First-principles data

hexagonal ThCo5 (11-21) surface (P6/mmm, #191) by r2SCAN -> surface energy 1.9 J/m²